{"compound": "AlN (0001) face with adsorbed fluorine (F/top-layer Al atomic ratio = 0.75)", "system": "surface Al atom (bonded to 3 N, and to C of the adsorbate; 1.9 Å below the adsorbate-free surface's top heavy atom) beside intact adsorbed SiMe3(NMe2), surface coverage 1.00 nm⁻²", "method": "r²SCAN ΔSCF on r²SCAN+rVV10 geometries", "remark": "its lab check passed, but had no case like this; the slab has an unscreened polarization field; a bond of the surface opens", "ΔBE_final(Al 2p3/2) vs. substrate peak [eV]": 0.06}